Compound  Space group  System  Method  Strain energy [meV atom⁻¹]  Longitudinal stress in uniaxial tension (+) or compression (−) [GPa]
Mo₆Al₇  R3̄m  uniaxially strained by +1.6% along [112̄0]  EAM (force field)  2.452  3.009